Simulation summary

In2O3 in the Ia-3 structure with 3.12% substitution of In by Pb (9.5×10²⁰ cm⁻³), ordered neutral dopants, site CN = 6 (O neighbors), undoped-host lattice (r2SCAN), site sym. 2, w/o SOC
functional: DFT (r2SCAN)
remark: not checked against measurements; another form is close in energy, and other methods may prefer it; its carriers are neither clearly free nor bound
M_tot per dopant: 0.15 Bohr magnetons
Pb magnetic moment: 0.04 Bohr magnetons
spin moment on the atoms adjacent to Pb: 0.07 Bohr magnetons

O-doped GaAlAs2 (P-4m2, 3.12% of As sites substituted, 6.8×10²⁰ cm⁻³), ordered alloy, periodic neutral dopants, undoped r2SCAN lattice, site symmetry m, no SOC
functional: TASK on r²SCAN geometries
remark: not checked against measurements; another form is close in energy, and other methods may prefer it
M_tot per dopant: 1 Bohr magnetons
O magnetic moment: 0.04 Bohr magnetons
spin moment on the atoms adjacent to O: 0.32 Bohr magnetons

2H-phase MoS2 (P63/mmc) with 1% Cl-for-S substitution (dopant concentration 3.7×10²⁰ cm⁻³), no SOC, bulk layered, periodic neutral dopants at the undoped r2SCAN+rVV10 lattice constants, m site
functional: r²SCAN on r²SCAN+rVV10 geometries
remark: not checked against measurements; another form is close in energy, and other methods may prefer it
M_tot per dopant: 1 Bohr magnetons
Cl magnetic moment: 0.07 Bohr magnetons
spin moment on the atoms adjacent to Cl: 0.83 Bohr magnetons

c-BN:Mg (F-43m) with Mg_B on 6.25% of B sites, 5.3×10²¹ cm⁻³, regular array of uncharged dopant atoms, r2SCAN-optimized cell of the undoped host, site point group -43m
functional: DFT (r2SCAN)
remark: not checked against measurements; the moment in the relaxation may come from a coarse k-mesh
M_tot per dopant: 0.97 Bohr magnetons

Zn2SnO4 (P4122) with Mo on 6.25% of the Sn sites (7.7×10²⁰ cm⁻³), periodic array of neutral dopants, at the undoped r2SCAN lattice, no spin-orbit coupling
functional: DFT (r2SCAN)
remark: not checked against measurements
M_tot per dopant: 2 Bohr magnetons
Mo magnetic moment: 1.68 Bohr magnetons
spin moment on the atoms adjacent to Mo: 0.08 Bohr magnetons

GaAs (F-43m) with Zr on 1.56% of the Ga sites (3.4×10²⁰ cm⁻³), periodic array of neutral dopants, at the undoped r2SCAN lattice, no spin-orbit coupling
functional: TASK on r²SCAN geometries
remark: not checked against measurements
M_tot per dopant: 1 Bohr magnetons
Zr magnetic moment: 0.62 Bohr magnetons
spin moment on the atoms adjacent to Zr: -0.10 Bohr magnetons

MgZnO2 (Pmc2₁) with 12.5% Sb substitution for Mg (2.6×10²¹ cm⁻³), ordered alloy, periodic neutral dopants, undoped r2SCAN lattice, site symmetry m, no SOC
functional: DFT (r2SCAN)
remark: not checked against measurements; the host is distorted throughout the cell; another form is close in energy, and other methods may prefer it
M_tot per dopant: 1 Bohr magnetons
Sb magnetic moment: 0.38 Bohr magnetons
spin moment on the atoms adjacent to Sb: 0.22 Bohr magnetons